First-principles data

Formula & Symmetry & Case & Method & Remark & Ballistic conductance per width (Fermi level shifted by -0.2 eV) [G₀/nm] & Ballistic conductance per width (Fermi level shifted by -0.1 eV) [G₀/nm] & Ballistic conductance per width (Fermi level shifted by +0.1 eV) [G₀/nm] & Ballistic conductance per width (Fermi level shifted by +0.2 eV) [G₀/nm] \\
\hline
copper (Cu) & Fm$\bar{3}$m, #225 & free-standing 1.07 nm thick (100) film, 6 atomic layers, with 7.8 H atoms/nm² adsorbed in an ordered layer on the top face, 300 K, current along [001] & RPBE on rescaled r2SCAN geometries & not checked against measurements & 8.37 & 8.85 & 10.1 & 10.8 \\